Computed values

Compound, Space group, System, Method, Remark, Result
GaAlP2, P3m1, +1.2% shear strain between [1-100] and [0001], DFT-PBEsol, without LO-TO splitting, highest-frequency Γ mode without LO–TO splitting 437 cm⁻¹
WVCN, "P3m1, #156", +1.6% [11-20] uniaxial strain, DFT-r2SCAN, doubtful: the differences between the cells may be largely numerical noise or rounding, "Drude ħω_p (rms average over x, y and z) 1.983 eV; directionally averaged resistivity–mean free path product 40.10 10⁻¹⁶ Ω m²"
CuYC2, "Amm2, #38", -, DFT-HSE06, -, N(E) within ~0.2 eV of E_F 0.160 states/eV per atom; average electron speed at the Fermi level 6.890 10⁵ m/s
Al3PtNb2, "Cmmm, #65", under biaxial strain of -1% in the (001) plane, DFT-r2SCAN, -, average volume per atom 15.7 Å³ per atom
CuLi3Cl4, "R3m, #160", -, r2SCAN50+SOC, -, calculated E_g 7.13 eV
AlGa3P2As2, "Cm, #8", -, MACE-MPA-0 (machine-learned potential), -, average volume per atom 22.1 Å³ per atom
NbNiCuAl, P63mc, on the lattice of ZrNiCuAl, DFT-HSE06, -, N(E) within ~0.2 eV of E_F 0.382 states/eV per atom
AlMn3, "Fm-3m, #225", -, r2SCAN+SOC, not the ground state; doubtful, N(E) within ~0.2 eV of E_F 0.870 states/eV per atom; maximum atom-resolved spin moment 3.533 μ_B; magnitude of the largest atomic orbital magnetic moment 0.006 μ_B